Calculated properties

compound; case; theory; remark; onset of the O K-edge absorption (where the cross-section reaches 0.25 Mb) [eV]; centroid of the O K-edge absorption (over 528 to 548 eV) [eV]; peak energy of the O K-edge absorption (1st of 2 peaks) [eV]; peak energy of the O K-edge absorption (2nd of 2 peaks) [eV]
low-density a-InGaZnO4 (ρ = 5.24 g/cm³); "O atom (neighbours Zn at 1.96 Å (which has 4 O), Zn at 1.98 Å (4 O), In at 2.19 Å (6 O), In at 2.22 Å (4 O); 2.51 Å from the defect) at an O vacancy (charge 0; the missing O was bonded to 2 In and 1 Zn; nearest metals In at 1.6 Å, In at 1.7 Å, Zn at 2.2 Å, Ga at 3.2 Å and Zn at 3.3 Å), broadening of 1 eV, energy axis shifted so the ZnO peak matches experiment"; r2SCAN with a full core hole; "such values missed their lab check; a learned potential made the glass"; 531.72; 538.35; 533.4; 538.2